HSE06 hybrid DFT run on Tl2(OH)Br (space group P21/m) finished: theoretical least direct gap = 2.71 eV, theoretical band gap with spin-orbit coupling = 2.22 eV, theoretical least direct gap with spin-orbit coupling = 2.57 eV
r²SCAN+rVV10 run on GeBi2Po4 (space group R-3m) finished: nearest neighbours (Ge–Po) = 3.07 Å, nearest neighbours (Bi–Po) = 3.14 Å